r²SCAN gives MgZnGa2Al2O8 (Imm2) (-1.5% biaxial strain in the (001) plane) an onset of strong absorption (10 per μm) of 5.458 eV, a reflectance at 589 nm of 8.423 %, a refractive index at 589 nm of 1.818, an extinction coefficient at 589 nm of 0.000, a refractive index at 193 nm of 2.038 and an extinction coefficient at 193 nm of 0.259.

DD-RSH-CAM predicts that LuScC3N6 (R3) has an onset of strong absorption (10 per μm) of 5.813 eV, a reflectance at 589 nm of 9.903 %, a refractive index at 589 nm of 1.918, an extinction coefficient at 589 nm of 0.000, a refractive index at 193 nm of 2.627 and an extinction coefficient at 193 nm of 1.031.

EV93 predicts that Sr$_2$SnPtO$_6$ (Fm$\bar{3}$m) has an onset of strong absorption (10 per μm) of 2.654 eV, a reflectance at 589 nm of 19.92 %, a refractive index at 589 nm of 2.606, an extinction coefficient at 589 nm of 0.119, a refractive index at 193 nm of 1.799 and an extinction coefficient at 193 nm of 0.786.

r²SCAN gives NpCl$_3$ (P6$_3$/m) (+1.5% uniaxial strain along [0001]) an onset of strong absorption (10 per μm) of 3.951 eV, a reflectance at 589 nm of 12.13 %, a refractive index at 589 nm of 2.068, an extinction coefficient at 589 nm of 0.021, a refractive index at 193 nm of 2.525 and an extinction coefficient at 193 nm of 0.445.

GGA-PBEsol predicts that Zr$_2$Pd$_2$InP (I$\bar{4}$2d) has an onset of strong absorption (10 per μm) of 1.223 eV, a reflectance at 589 nm of 52.12 %, a refractive index at 589 nm of 4.836, an extinction coefficient at 589 nm of 2.519, a refractive index at 193 nm of 1.897 and an extinction coefficient at 193 nm of 2.546.

r2SCAN+D3(BJ) predicts that BiSeCl (P2$_1$/m) has an onset of strong absorption (10 per μm) of 2.885 eV, a reflectance at 589 nm of 27.79 %, a refractive index at 589 nm of 3.227, an extinction coefficient at 589 nm of 0.088, a refractive index at 193 nm of 0.562 and an extinction coefficient at 193 nm of 1.850.

MS-B86bl predicts that epsilon-MoO$_3$ (-1% biaxial strain in the (001) plane) has an onset of strong absorption (10 per μm) of 3.204 eV, a reflectance at 589 nm of 21.58 %, a refractive index at 589 nm of 2.735, an extinction coefficient at 589 nm of 0.000, a refractive index at 193 nm of 1.560 and an extinction coefficient at 193 nm of 1.216. Experimentally, unstrained MoO3 (Pnma) has a refractive index of 2.3.

HSE predicts that Sc$_4$In$_3$N$_7$ (I4/mmm) has an onset of strong absorption (10 per μm) of 3.022 eV, a reflectance at 589 nm of 24.80 %, a refractive index at 589 nm of 2.984, an extinction coefficient at 589 nm of 0.021, a refractive index at 193 nm of 2.455 and an extinction coefficient at 193 nm of 1.891.

mBJ predicts that InAl$_2$GaAs$_2$Bi$_2$ (Cm) has an onset of strong absorption (10 per μm) of 1.849 eV, a reflectance at 589 nm of 39.37 %, a refractive index at 589 nm of 4.182, an extinction coefficient at 589 nm of 0.856, a refractive index at 193 nm of 1.052 and an extinction coefficient at 193 nm of 2.329.

GGA-PBEsol gives Ga4AlP2As3 (Imm2) (+1.2% biaxial strain in the (010) plane) an onset of strong absorption (10 per μm) of 2.046 eV, a reflectance at 589 nm of 38.58 %, a refractive index at 589 nm of 4.210, a refractive index at 193 nm of 1.105 and an extinction coefficient at 193 nm of 2.598.

HSE predicts that InAlB$_2$N$_4$ (P3m1) has an onset of strong absorption (10 per μm) of 4.391 eV, a reflectance at 589 nm of 16.44 %, a refractive index at 589 nm of 2.361, an extinction coefficient at 589 nm of 0.070, a refractive index at 193 nm of 2.532 and an extinction coefficient at 193 nm of 0.490.

GGA-PBEsol predicts that Y$_2$ZnSnO$_6$ (C2/m) (at 2.5 GPa) has an onset of strong absorption (10 per μm) of 4.393 eV, a reflectance at 589 nm of 14.57 %, a refractive index at 589 nm of 2.234, an extinction coefficient at 589 nm of 0.000, a refractive index at 193 nm of 2.734 and an extinction coefficient at 193 nm of 1.070.

GGA-PBEsol gives Ti$_3$Ni$_3$GeSi$_2$ (Imm2) an onset of strong absorption (10 per μm) of 1.431 eV, a reflectance at 589 nm of 58.02 %, a refractive index at 589 nm of 5.340, an extinction coefficient at 589 nm of 3.268, a refractive index at 193 nm of 1.544 and an extinction coefficient at 193 nm of 2.492.

r²SCAN gives monoclinic Ga2SeSTe (Cc, monoclinic) an onset of strong absorption (10 per μm) of 2.884 eV, a reflectance at 589 nm of 23.56 %, a refractive index at 589 nm of 2.886, an extinction coefficient at 589 nm of 0.000, a refractive index at 193 nm of 1.992 and an extinction coefficient at 193 nm of 1.982.

optPBE-vdW predicts that BaZrO$_3$ (I4/mcm) (+6.75% shear strain between [100] and [001]) has an onset of strong absorption (10 per μm) of 3.962 eV, a reflectance at 589 nm of 15.51 %, a refractive index at 589 nm of 2.300, an extinction coefficient at 589 nm of 0.000, a refractive index at 193 nm of 1.850 and an extinction coefficient at 193 nm of 1.338.

TASK predicts that Cd$_5$HgO$_6$ (C2/m) (+1.6% biaxial strain in the (001) plane) (remark: doubtful: so small a gap may close between the k-points) has an onset of strong absorption (10 per μm) of 2.414 eV, a reflectance at 589 nm of 18.64 %, a refractive index at 589 nm of 2.460, an extinction coefficient at 589 nm of 0.350, a refractive index at 193 nm of 1.901 and an extinction coefficient at 193 nm of 0.920.

r²SCAN predicts that AlHf2NbO8 (I-4m2) has an onset of strong absorption (10 per μm) of 4.468 eV, a reflectance at 589 nm of 13.37 %, a refractive index at 589 nm of 2.153, an extinction coefficient at 589 nm of 0.000, a refractive index at 193 nm of 2.697 and an extinction coefficient at 193 nm of 0.761.

r²SCAN gives akimotoite (MgSiO$_3$) (R$\bar{3}$) (-3% biaxial strain in the (11-20) plane) an onset of strong absorption (10 per μm) of 8.423 eV, a reflectance at 589 nm of 6.825 %, a refractive index at 589 nm of 1.707, an extinction coefficient at 589 nm of 0.000, a refractive index at 193 nm of 1.853 and an extinction coefficient at 193 nm of 0.000. In experiments on unstrained MgSiO3 (clinoenstatite), the refractive index is 1.66 (at 589 nm, single listed index).

GGA-PBEsol predicts that ZnTe (P42/mnm) (+1.5% shear strain between [110] and [001]) has an onset of strong absorption (10 per μm) of 2.573 eV, a reflectance at 589 nm of 29.68 %, a refractive index at 589 nm of 3.375, an extinction coefficient at 589 nm of 0.240, a refractive index at 193 nm of 1.234 and an extinction coefficient at 193 nm of 2.359. Measurements on unstrained ZnTe (cubic, point group -43m, F-43m) find a refractive index of 3.06 (single crystal, at 589 nm).

M11 predicts that MgIn$_2$S$_4$ (I422) (at 4 GPa) has an onset of strong absorption (10 per μm) of 7.604 eV, a reflectance at 589 nm of 12.15 %, a refractive index at 589 nm of 2.070, an extinction coefficient at 589 nm of 0.000, a refractive index at 193 nm of 2.434 and an extinction coefficient at 193 nm of 0.000.

TASK gives Ti4Co3IrSb4 (P-43m) an onset of strong absorption (10 per μm) of 2.027 eV, a reflectance at 589 nm of 53.15 %, a refractive index at 589 nm of 6.266, an extinction coefficient at 589 nm of 0.834, a refractive index at 193 nm of 1.924 and an extinction coefficient at 193 nm of 2.185.

GGA-PBEsol gives KNiO$_6$I (P312) (+2.4% uniaxial strain along [0001]) an onset of strong absorption (10 per μm) of 1.530 eV, a refractive index at 589 nm of 2.525 and an extinction coefficient at 193 nm of 0.164.

HSE predicts that Sr$_4$Ga$_6$O$_{12}$S (I$\bar{4}$3m) has an onset of strong absorption (10 per μm) of 5.342 eV, a reflectance at 589 nm of 6.824 %, a refractive index at 589 nm of 1.707, an extinction coefficient at 589 nm of 0.000, a refractive index at 193 nm of 2.355 and an extinction coefficient at 193 nm of 0.556.

r2SCAN+D3(BJ) gives AgC4P3 (Ima2) an onset of strong absorption (10 per μm) of 0.762 eV, a reflectance at 589 nm of 29.47 %, a refractive index at 589 nm of 2.367, an extinction coefficient at 589 nm of 1.445, a refractive index at 193 nm of 1.433 and an extinction coefficient at 193 nm of 0.806.

HSE gives CoSnTe (P21/c) an onset of strong absorption (10 per μm) of 1.032 eV, a reflectance at 589 nm of 51.10 %, a refractive index at 589 nm of 4.753, an extinction coefficient at 589 nm of 2.405, a refractive index at 193 nm of 1.125 and an extinction coefficient at 193 nm of 2.496.

v2-sregTM predicts that ordered Cd$_{0.75}$Hg$_{0.25}$S (Amm2) (+1.5% biaxial strain in the (010) plane, other dimensions held) has an onset of strong absorption (10 per μm) of 2.369 eV, a reflectance at 589 nm of 21.05 %, a refractive index at 589 nm of 2.642, an extinction coefficient at 589 nm of 0.349, a refractive index at 193 nm of 2.154 and an extinction coefficient at 193 nm of 1.519.

MN12-SX predicts that BiAsSb2S3Te3 (Pm) (on the lattice of ScBiSb2S3Te3) (remark: doubtful) has an onset of strong absorption (10 per μm) of 1.393 eV.

GAM predicts that Mg2Ta2O7 (C2/m) (-1.5% uniaxial strain along [100]) has an onset of strong absorption (10 per μm) of 4.647 eV, a reflectance at 589 nm of 11.08 %, a refractive index at 589 nm of 1.998, an extinction coefficient at 589 nm of 0.000, a refractive index at 193 nm of 2.319 and an extinction coefficient at 193 nm of 0.744.

revM11 gives SrN$_6$ (P2$_1$/m) (+1% uniaxial strain along [100]) an onset of strong absorption (10 per μm) of 10.85 eV, a reflectance at 589 nm of 5.685 %, a refractive index at 589 nm of 1.626, an extinction coefficient at 589 nm of 0.000, a refractive index at 193 nm of 1.741 and an extinction coefficient at 193 nm of 0.000.

mBJ gives PbS (Cmcm) (at 6 GPa) an onset of strong absorption (10 per μm) of 2.181 eV, a reflectance at 589 nm of 40.30 %, a refractive index at 589 nm of 4.449, a refractive index at 193 nm of 1.272 and an extinction coefficient at 193 nm of 2.149. When PbS (Fm-3m) at ambient pressure is measured, the refractive index is 4.19 (at 6000 nm).

LC-ωPBE predicts that Lu$_3$O$_4$At (P4/mmm) has an onset of strong absorption (10 per μm) of 9.188 eV, a reflectance at 589 nm of 8.346 %, a refractive index at 589 nm of 1.812, an extinction coefficient at 589 nm of 0.000, a refractive index at 193 nm of 1.961 and an extinction coefficient at 193 nm of 0.000.

r²SCAN predicts that BaAgAlF$_6$ (P312) (at 6 GPa) has an onset of strong absorption (10 per μm) of 6.997 eV, a reflectance at 589 nm of 4.197 %, a refractive index at 589 nm of 1.515, an extinction coefficient at 589 nm of 0.000, a refractive index at 193 nm of 1.686 and an extinction coefficient at 193 nm of 0.046.